First-principles data

[r2SCAN+U] LaCr3Ti4O12 (Im-3): crystallographic density Dx = 5.25 g/cm^3